DFT results

Compound	Case	Theory	Remark	U_eff (q = 0) [eV]
carbon interstitial near the interface of nitrided SiO₂ on polar 4H-SiC surfaces	5.6 Å into the amorphous SiO2 from interface 1, the Si face, (0001), of 4H-SiC against nitrided SiO2, bonded to 1 O + 1 Si at charge +2, bonded to 1 O + 2 Si at charge -1	HSE06	one site in one model; includes a wider rearrangement of the stack; this method missed its lab check	3.36